Computed values

substitutional Zn on the Ti site 1.3 Å below the Si-terminated C49-TiSi2(021) surface, cell axes a < c < b, Zn moves off the lattice site on relaxation by rev-vdW-DF2 (remark: this method missed its lab check on pure metals; the real surface would probably be partly covered by its own adatoms) → Zn_Ti defect formation energy with chemical potentials from solid Zn and solid Ti 2.38 eV